We ran r2SCAN+rVV10 on CuYTe2 (space group No. 156) and found that its modulus of rigidity is 27 GPa and its elastic modulus is 69 GPa. When Rb2Se2O5 (space group P1) is calculated with r2SCAN+rVV10, the modulus of rigidity is 11 GPa and the elastic modulus is 29 GPa. When Rh2GeAs (space group No. 26) is calculated with DFT (r2SCAN), the modulus of rigidity is 85 GPa and the elastic modulus is 220 GPa. We ran r2SCAN+rVV10 on Zn4Cd12Se15S (space group No. 160) and found that its modulus of rigidity is 17 GPa and its elastic modulus is 47 GPa. When wurtzite CdS (space group No. 186) is calculated with DFT (r2SCAN), the modulus of rigidity is 17 GPa and the elastic modulus is 47 GPa. In experiments on it, the shear modulus is 15 GPa and the Young's modulus is 42 GPa (hexagonal, 293 K, polycrystal average from single-crystal data). We ran r2SCAN+rVV10 on La7Ir5 (space group C2/m) and found that its modulus of rigidity is 16 GPa and its elastic modulus is 42 GPa. We ran DFT (r2SCAN) on Au5Pd3 (space group No. 115) and found that its modulus of rigidity is 38 GPa and its elastic modulus is 106 GPa. We ran DFT (r2SCAN) on In2K3Te4 (space group No. 2) and found that its modulus of rigidity is 4 GPa and its elastic modulus is 11 GPa. We ran DFT (r2SCAN) on Pd3Co2 (space group No. 166) and found that its modulus of rigidity is 69 GPa and its elastic modulus is 182 GPa. When Cd2Mg2Te3S (space group No. 5) is calculated with r2SCAN+rVV10, the modulus of rigidity is 14 GPa and the elastic modulus is 39 GPa. We ran DFT (r2SCAN) on SnCoY (space group No. 62) and found that its modulus of rigidity is 51 GPa and its elastic modulus is 125 GPa. When SrNaP (space group No. 189) is calculated with DFT (r2SCAN), the modulus of rigidity is 32 GPa and the elastic modulus is 75 GPa. We ran r2SCAN+rVV10 on KBaAsO4 (space group Pnma) and found that its modulus of rigidity is 25 GPa and its elastic modulus is 64 GPa. We ran DFT (r2SCAN) on Nb9ZrBa4O18 (space group No. 139) and found that its modulus of rigidity is 115 GPa and its elastic modulus is 286 GPa. We ran r2SCAN+rVV10 on AlBi3S6 (space group No. 11) and found that its modulus of rigidity is 14 GPa and its elastic modulus is 36 GPa. We ran r2SCAN+rVV10 on SnCdAg2Te3S (space group No. 8) and found that its modulus of rigidity is 13 GPa and its elastic modulus is 35 GPa. We ran r2SCAN+rVV10 on YPd3Al2 (space group Imma) and found that its modulus of rigidity is 60 GPa and its elastic modulus is 155 GPa. When Co3Fe2 (space group No. 139) is calculated with DFT (r2SCAN), the modulus of rigidity is 121 GPa and the elastic modulus is 303 GPa. We ran DFT (r2SCAN) on Rh6VTi5 (space group No. 71) and found that its modulus of rigidity is 79 GPa and its elastic modulus is 210 GPa. We ran r2SCAN+rVV10 on AlY4N3 (space group No. 194) and found that its modulus of rigidity is 84 GPa and its elastic modulus is 206 GPa. We ran DFT (r2SCAN) on Ti7Co3 (space group P63mc) and found that its modulus of rigidity is 32 GPa and its elastic modulus is 88 GPa. When Ti4Ca3SrO12 (space group No. 6) is calculated with DFT (r2SCAN), the modulus of rigidity is 90 GPa and the elastic modulus is 227 GPa. We ran DFT (r2SCAN) on Pd2ErSi2 (space group No. 139) and found that its modulus of rigidity is 57 GPa and its elastic modulus is 152 GPa. We ran DFT (PBEsol) on Sc3As2S (space group No. 71) and found that its modulus of rigidity is 65 GPa and its elastic modulus is 159 GPa. We ran DFT (r2SCAN) on YCrB2O6 (space group No. 148) and found that its modulus of rigidity is 78 GPa and its elastic modulus is 204 GPa. We ran DFT (r2SCAN) on Y4N3 (space group R-3m) and found that its modulus of rigidity is 64 GPa and its elastic modulus is 161 GPa. We ran DFT (PBEsol) on CoHfP (space group No. 62) and found that its modulus of rigidity is 134 GPa and its elastic modulus is 335 GPa. We ran DFT (r2SCAN) on PtV5 (space group No. 12) and found that its modulus of rigidity is 82 GPa and its elastic modulus is 220 GPa. When NiPr2Ge3 (space group No. 191) is calculated with DFT (r2SCAN), the modulus of rigidity is 64 GPa and the elastic modulus is 156 GPa. When Ca5Ge3O11 (space group P-1) is calculated with r2SCAN+rVV10, the modulus of rigidity is 41 GPa and the elastic modulus is 105 GPa. When Sn8Ge15ReO48 (space group No. 1) is calculated with DFT (r2SCAN), the modulus of rigidity is 47 GPa and the elastic modulus is 117 GPa. We ran r2SCAN+U on perovskite TiLaO3 (space group No. 62) and found that its modulus of rigidity is 66 GPa and its elastic modulus is 174 GPa.